Simulation summary

formula  space group  case  method  remark  result
Ga3P2Sb  I-4m2  neutral Sb-on-P antisite, 30-atom cell, from the pure elements  PET-OMat-S (machine-learned potential)  -  formation energy 0.61 eV
tin ditelluride  Pa-3  -  PET-OMAD-S (machine-learned potential)  -  volume 34.8 Å³ per atom
cobalt gallate  I41/amd  Al_Co, substituted fraction x = 1/4  PBE+U  doubtful: the moment doesn't fit the electron count, so bands are partly filled on this k-mesh  net spin moment of the cell 3.015 μB; largest spin moment on one atom 2.601 μB
Bi5 Sb1 Se6  P3m1  Pb_Bi (site 3 of 5), substituted fraction x = 1/15  PBE+D3(BJ)  doubtful  net spin moment of the cell 0.489 μB; largest spin moment on one atom 0.034 μB